Formula	Space group	Case	Theory	Remark	Result
Hf4NbC2N3(010) slab	Cm, monoclinic	9.0-Å-thick slab	vdW-DF3-opt1	-	near-Fermi-level density of states (DOS, window half-width ≈ 0.2 eV) 0.343 states/eV per atom
Th2Pd2In(100) slab	P4/mbm, tetragonal	3.9-Å-thick slab	BEEF-vdW	-	near-Fermi-level density of states (DOS, window half-width ≈ 0.2 eV) 1.379 states/eV per atom
Pd8Cu	-	slab model of the (110) surface, film thickness ~12 Å, {100}-oriented with respect to the parent cubic axes, Ni in place of the outermost Pd	GGA-PBEsol	-	near-Fermi-level density of states (DOS, window half-width ≈ 0.2 eV) 1.542 states/eV per atom; spin polarization near EF -60.44 %; maximum site-projected spin moment 0.903 μB
ordered ScP0.5As0.5(11-20) slab	P6_3/mmc, hexagonal	9.4-Å-thick slab	GGA-PBEsol	-	near-Fermi-level density of states (DOS, window half-width ≈ 0.2 eV) 0.345 states/eV per atom
monoclinic NiCo2Se4(001) slab	C2/m, monoclinic	5.3-Å-thick slab	GGA-PBEsol	-	near-Fermi-level density of states (DOS, window half-width ≈ 0.2 eV) 1.044 states/eV per atom
ScAuIn(11-20) slab	P-6m2, hexagonal	11.6-Å-thick slab	HSE	-	near-Fermi-level density of states (DOS, window half-width ≈ 0.2 eV) 0.526 states/eV per atom
RhPt5Pd4	P4/mmm, tetragonal	-	HSE	-	near-Fermi-level density of states (DOS, window half-width ≈ 0.2 eV) 1.176 states/eV per atom
HfNb2VC4	I4/mmm	(100) surface, 4.4 Å film	r²SCAN	-	near-Fermi-level density of states (DOS, window half-width ≈ 0.2 eV) 0.405 states/eV per atom
Pd2Cu3Ga8(010) slab	Cmmm, orthorhombic	18.4-Å-thick slab	r²SCAN	doubtful	near-Fermi-level density of states (DOS, window half-width ≈ 0.2 eV) 0.271 states/eV per atom
Mg3Zr4	I4/mmm, tetragonal	-	HSE	-	near-Fermi-level density of states (DOS, window half-width ≈ 0.2 eV) 0.505 states/eV per atom
LaNiGa3(100) slab	I-4m2, tetragonal	6.3-Å-thick slab	r²SCAN	doubtful	near-Fermi-level density of states (DOS, window half-width ≈ 0.2 eV) 0.557 states/eV per atom
AgS2	Pa-3	(001) surface, 9.2 Å film	BEEF-vdW	-	near-Fermi-level density of states (DOS, window half-width ≈ 0.2 eV) 0.601 states/eV per atom
PtNi2B(010) slab	Cmcm, orthorhombic	8.3-Å-thick slab	MS0	-	near-Fermi-level density of states (DOS, window half-width ≈ 0.2 eV) 0.688 states/eV per atom
Mg4Cu2Zn(0001) slab	R-3m, rhombohedral	14.1-Å-thick slab	N12	-	near-Fermi-level density of states (DOS, window half-width ≈ 0.2 eV) 0.355 states/eV per atom
BaMnRuP2(100) slab	I-4m2, tetragonal	7.8-Å-thick slab	WC	-	near-Fermi-level density of states (DOS, window half-width ≈ 0.2 eV) 0.647 states/eV per atom; spin polarization near EF -22.17 %; maximum site-projected spin moment 3.129 μB
Mg2Rh6C(111) slab	Fm-3m, cubic	13.6-Å-thick slab	GGA-PBEsol	-	near-Fermi-level density of states (DOS, window half-width ≈ 0.2 eV) 0.797 states/eV per atom